Simulation summary

| formula | space group | functional | calculated VBM–CBM gap [eV] |
|---|---|---|---|
| PdCoSbAs | Pmm2 | SCAN | 0.00 |